## PdTeSe (P3m1, no. 156)
PBE results
remark: doubtful: it includes the strain energy of another functional's geometry
mixing enthalpy with respect to P-3m1 PdTe2 and P-3m1 PdSe2: -17.63 meV/atom